{"compound": "the reaction HCHO* → HCO* + H* on Ir(111) precovered with 2.5 Me-amd per nm²", "system": "1.61 nm² cell, Me-amd: N,N'-dimethylacetamidinate", "method": "rev-vdW-DF2", "dTS(C-H), breaking bond [Å]": 1.18, "imaginary frequency of the transition state (magnitude, rigid slab) [cm⁻¹]": 154, "net Bader charge of the adsorbate at the transition state [e]": -0.54, "ZPE difference between transition state and initial state [eV]": -0.07}